Crystal & Symmetry & Case & Theory & Remark & Result & expt. \\
\hline
Hg2SO4 & P2/c & -3% biaxial strain in the (001) plane & PET-OMat-S+D3(BJ) (machine-learned potential) & - & strain energy per atom 4.492 meV atom⁻¹; mean in-plane stress σ∥ (positive = tensile) -1.265 GPa & - \\
Ti3Mo2CrN6 & P3m1 & on the lattice of Hf3Mo2CrN6 & DFT (PBEsol) & - & net spin moment 0.17 μ_B/atom & - \\
Ta2N & P-31m & - & r2SCAN+rVV10 & - & mean density of states in a window of roughly ±0.2 eV centred on EF 0.306 states/eV per atom & - \\
SbVTe4 & P-6m2 & - & PBE+D3(BJ) & - & cell volume per atom 26.7 Å³/atom & - \\
Ba2BiTaO6 & Pmm2 & on the lattice of Pb2BiTaO6 & DFT (PBE) & doubtful & hole effective mass mh* harmonically averaged over directions 1.063 m₀ & - \\
willemite-II Si3N4 & - & +1% biaxial strain in the (001) plane & PET-OMat-S+D3(BJ) (machine-learned potential) & - & strain energy per atom 2.461 meV atom⁻¹; mean in-plane stress σ∥ (positive = tensile) 4.000 GPa & - \\
V4AlC3 MAX phase & P63/mmc & - & LAK & - & mean density of states in a window of roughly ±0.4 eV centred on EF 0.403 states/eV per atom & - \\
Sn2Si4C5Ge & P3m1 & - & r2SCAN meta-GGA & doubtful: it includes the strain energy of another functional's geometry & ΔEf 0.15 eV/atom & - \\
NaAgSc2Te4 & P4/mmm & - & AM05 & - & lowest Γ-point phonon frequency excluding acoustic modes (imaginary reported as negative) -53.27 cm⁻¹ & - \\
GaMn & Pm-3m & - & RPBE & not the ground state & cell volume per atom 15.5 Å³/atom & - \\
TlAlF4 & P4/mmm & - & r2SCAN meta-GGA & - & calculated min. direct gap 4.845 eV & - \\
TiVCN & P4/mmm & - & WC & without LO-TO splitting & highest optical phonon frequency at Γ 653 cm⁻¹ & - \\
w-BN & P63mc & - & SCAN & - & calculated band gap 5.69 eV & BN (hexagonal, P63/mmc): band gap 6.4 eV (approximate) \\
KAuSeO6 & P312 & at 12 GPa & DFT (PBE) & - & lattice constant a 5.021 angstrom; c-axis length 5.316 angstrom; crystallographic density Dx 5.881 g/cm³; mean distance to the closest neighbouring atom 1.905 angstrom; shortest Au–X distance (X in the first shell) 1.998 angstrom; longest Au bond length in the first coordination shell 1.998 angstrom & - \\
WSSe & - & atomically thin sheet, -0.75% biaxial strain in its plane & CHGNet 0.3.0 (machine-learned potential) & - & lowest Γ-point phonon frequency excluding acoustic modes (imaginary reported as negative) 156.6 cm⁻¹ & - \\
CaPbHfTiO6 & Pm & at 12 GPa & LAK & doubtful: the cells may differ in a second way, such as a distortion that only some of them made, so their differences needn't come from the stated change & electron effective mass 0.81 m₀ & - \\